Computed values

- Cs2SrMgF6 [P4/mmm]: r2SCAN meta-GGA average QTAIM atomic volume of Cs 32.4 Å^3, average QTAIM atomic volume of Sr 15.8 Å^3, average QTAIM atomic volume of Mg 5.3 Å^3, average QTAIM atomic volume of F 16.2 Å^3
- tetragonal Cs3TiF7 [No. 127]: r2SCAN meta-GGA average QTAIM atomic volume of Cs 34.9 Å^3, average QTAIM atomic volume of Ti 6.4 Å^3, average QTAIM atomic volume of F 16.0 Å^3
- rhombohedral Ra2PbThO6 [No. 148]: r2SCAN meta-GGA average QTAIM atomic volume of Ra 27.3 Å^3, average QTAIM atomic volume of Pb 13.7 Å^3, average QTAIM atomic volume of Th 17.2 Å^3, average QTAIM atomic volume of O 15.1 Å^3
- hexagonal MnCo3 [No. 187]: r2SCAN meta-GGA average QTAIM atomic volume of Mn 11.6 Å^3, average QTAIM atomic volume of Co 11.5 Å^3